DFT results

clean GaN(10-10) surface, reaction NH2N(CH3)2(g) → NH2* + N(CH3)2* (dissociative adsorption; NH2 goes to the N atom and N(CH3)2 to the Ga atom) at two top atoms that surface each other across a trough (bare Ga and bare N), lateral cell area of 1.32 nm² / transition-state theory on RPBE//r2SCAN+rVV10 (remark: r2SCAN+rVV10 missed its lab check on barriers) / log10 of the reaction rate per free site in s⁻¹ from the gas at 1 Torr and 700 °C: -5.1 / log10 of the reaction rate per free site in s⁻¹ from the gas at 1 Torr and 900 °C: -3.9 / log10 of the reaction rate per free site in s⁻¹ from the gas at 1 Torr and 1100 °C: -3.0 / log10 k (s⁻¹) for barrier crossing from the adsorbed state, 700 °C: 3.5 / log10 k (s⁻¹) for barrier crossing from the adsorbed state, 900 °C: 5.4 / log10 k (s⁻¹) for barrier crossing from the adsorbed state, 1100 °C: 6.8